First-principles data

lithium niobite (LiNbO2), (0001) surface by the study of adsorption in HSE06 (starting from r2SCAN's structures) (remark: at this coverage) => HSE06 ΔE_ads(H) 1.28 eV
BiCuOS (P4/nmm) by r2SCAN+rVV10 => mean atomic volume 15.8 A^3/atom